[GGA-PBEsol] trigonal SrMgSbH [P3m1, no. 156]: elastic constant C13 = 24.67 GPa, elastic constant C33 = 25.83 GPa, elastic constant C44 = 30.87 GPa, Poisson's ratio (Hill average) = 0.240, longitudinal speed of sound in a polycrystal = 3.799 km/s, transverse speed of sound in a polycrystal = 2.221 km/s
[HSE] orthorhombic MgAg3 [Pmmm, no. 47] (remark: doubtful: it includes the strain energy of another functional's geometry): formation energy = -0.1 eV per atom
[r²SCAN] Y2ScRh3Ni6 [C2/m]: formation energy = -0.4 eV per atom
[DFT-LDA] tetragonal AgCuAlGaTe4 [I-4, no. 82]: formation energy = -0.3 eV per atom
[GGA-PBEsol] Cd2Zn3S2Se3 [R3m], -1% biaxial strain in the (11-20) plane: volume = 23 Å³ per atom
[r²SCAN] orthorhombic Al2Se3 [Imm2, no. 44] (remark: without LO-TO splitting): highest zone-center phonon frequency = 418 cm⁻¹
[HSE12s] orthorhombic Sr4Ag3AuP2Sb2 [Imm2, no. 44]: volume = 26 Å³ per atom
[PET-OMAD-S (machine-learned potential)] tetragonal Ca2SeH2 [I4/mmm, no. 139]: shear modulus (Hill average) = 25.18 GPa, Young's modulus (Hill average) = 66.12 GPa, elastic constant C11 = 169.5 GPa, elastic constant C12 = 11.70 GPa, elastic constant C13 = 3.83 GPa, elastic constant C33 = 154.0 GPa